Ta5Ru (110) [P4/mmm] (9.1 Å thick) was studied in HSE06 hybrid DFT, where its workfunction equals 4.7 eV.